Simulation summary

At the r²SCAN level, Sc3FeC4 [Immm] shows a bulk modulus B of 171 GPa.
According to r²SCAN, Mg2ScNbO6 [R3] has a bulk modulus B of 168 GPa.
At the r²SCAN level, L12 Ni3Sn [Pm-3m] shows a bulk modulus B of 187 GPa.
At the PBEsol level, spinel LiRh2O4 shows a bulk modulus B of 118 GPa.
At the r2SCAN+U level, RbFeO2 [Pna21] shows a bulk modulus B of 54 GPa.
At the r2SCAN+U level, RbCo5Ti5F36 [P-1] shows a bulk modulus B of 10 GPa.
According to r²SCAN, K2LiMnH6 [Fm-3m] has a bulk modulus B of 30 GPa.
According to r2SCAN+rVV10, LiCa2BiO [P4/mmm] has a bulk modulus B of 59 GPa.
At the r2SCAN+U level, Fe17O24 [Cm] shows a bulk modulus B of 163 GPa.
According to r²SCAN, ZrOs3 [Pm-3m] has a bulk modulus B of 295 GPa.
At the r²SCAN level, PbSn2 [C2/m] shows a bulk modulus B of 37 GPa.
According to r²SCAN, MnCuP [R-3m] has a bulk modulus B of 94 GPa.
According to r²SCAN, MgSiO3 [Pbcn] has a bulk modulus B of 116 GPa. Experimentally, MgSiO3 (Pbcn) has a bulk modulus of 112 GPa (protoenstatite).
At the PBEsol level, half-Heusler TiIrAs shows a bulk modulus B of 186 GPa.
According to r²SCAN, orthorhombic Ti3Sn has a bulk modulus B of 117 GPa.
At the r²SCAN level, FeCoAl2 [I4/mmm] shows a bulk modulus B of 157 GPa.
At the r²SCAN level, Be2B6O11 [P1] shows a bulk modulus B of 261 GPa.
According to r²SCAN, silicon oxide phosphate (Si5O(PO4)6) [R-3] has a bulk modulus B of 88 GPa.
According to r²SCAN, Li3Ba3BeB23 [P4mm] has a bulk modulus B of 135 GPa.
At the r2SCAN+rVV10 level, Pb2HfO4 [Pbam] shows a bulk modulus B of 48 GPa.
According to r2SCAN+U, chromium monoxide (CrO) [P42/mmc] has a bulk modulus B of 151 GPa.
At the r²SCAN level, Mn3FeIr2 [Imma] shows a bulk modulus B of 171 GPa.
At the PBEsol level, Gd4MgMnCr2O12 [P-1] shows a bulk modulus B of 187 GPa.
According to r²SCAN, Sc2CrS4 [I41/amd] has a bulk modulus B of 64 GPa.